Simulation summary

When GdPd3As2 (C2/m) is calculated with DFT-r2SCAN, the magnetic moment is 0.00 μB/atom.
We ran DFT-r2SCAN on Si₃Y₃Zn₂ (Cmcm) and found that its mean interband ε2 from 800 to 2500 nm is 26.
We ran r2SCAN+rVV10 on AsCl₆K₂Rb (R3) and found that its hole mass (in the ab plane) is 6.8 m_e and its hole mass (along c) is 5.6 m_e.
We ran DFT-r2SCAN on PtS₃Se₂Y₆ (C2/m) and found that its permittivity at 633 nm (ε1) is -4.4 and its permittivity at 633 nm (ε2) is 6.6.
We ran DFT-r2SCAN on Al₃Mg₄ (P6₃/m) and found that its permittivity at 633 nm (ε1) is -38 and its permittivity at 633 nm (ε2) is 16.
When Ca₂O₆SrW (R3̄) is calculated with DFT-r2SCAN, the theoretical least direct gap is 3.91 eV and the theoretical band gap with spin-orbit coupling is 3.62 eV.
We ran DFT-r2SCAN on CaGaRh (Pnma) and found that its field gradient Vzz (Ca) is -1.16 ×10²¹ V/m², its field gradient's asymmetry (Ca) is 0.49, its quadrupole coupling size (Ca) is 1.15 MHz, its highest NQR line (Ca) is 0.239 MHz, its field gradient Vzz (Rh) is -4.24 ×10²¹ V/m² and its field gradient's asymmetry (Rh) is 0.93.
When CoIrNiTi (Pmmm) is calculated with DFT-r2SCAN, the sizes of spin moments (with spin-orbit coupling, Ti) is 0.30 μB, the sizes of spin moments (with spin-orbit coupling, Co) is 1.60 μB, the sizes of spin moments (with spin-orbit coupling, Ni) is 0.20 μB, the sizes of spin moments (with spin-orbit coupling, Ir) is 0.23 μB and the net spin moment (with spin-orbit coupling) is 1.51 μB per formula unit.
We ran DFT-r2SCAN on Pd₄Pt₃Ti (Immm) and found that its elastic constant (C44) is 97.0 GPa, its elastic constant (C55) is 112 GPa and its elastic constant (C66) is 108 GPa.
When AgLaSeSrTe₂ (Cmcm) is calculated with r2SCAN+rVV10, the mean Bader charge (Ag) is 0.05 e, the mean Bader charge (Sr) is 1.52 e, the mean Bader charge (La) is 1.75 e, the mean Bader charge (Te) is -1.09 e and the mean Bader charge (Se) is -1.14 e.
We ran r2SCAN+rVV10 on C₁₄H₁₇NO₆S (P1̄) and found that its electron mass (at 7° from [1−10]) is 1.9 m_e and its electron mass (at 8° from [110]) is 8.1 m_e.
We ran r2SCAN+rVV10 on Ag₃S₂Se₂V (Cmm2) and found that its hole mass (along c) is 0.78 m_e, its hole mass (along b) is 0.80 m_e and its hole mass (along a) is 0.84 m_e.
When MgNb₂O₈V₂ (C2) is calculated with r2SCAN+U, the field gradient Vzz (Mg) is 0.95 ×10²¹ V/m², the field gradient's asymmetry (Mg) is 0.91, the quadrupole coupling size (Mg) is 4.58 MHz and the highest NQR line (Mg) is 1.23 MHz.
When IrLa₂P₄Rh₃ (P4̄m2) is calculated with DFT-r2SCAN, the reflectance (450 nm) is 41 %, the reflectance (550 nm) is 45 %, the reflectance (633 nm) is 49 % and the reflectance (650 nm) is 49 %.
We ran DFT-r2SCAN on CoCr₅V₆ (Immm) and found that its magnetisation is 0.16 T and its spin polarisation at Fermi level is -55 %.
When Gd4NS3Cl3 (P63mc) is calculated with DFT-r2SCAN, the field gradient Vzz (N) is 1.11 ×10²¹ V/m², the field gradient's asymmetry (N) is 0.02, the quadrupole coupling size (N) is 0.549 MHz, the highest NQR line (N) is 0.414 MHz, the field gradient Vzz (S) is 1.83 ×10²¹ V/m² and the field gradient's asymmetry (S) is 0.97.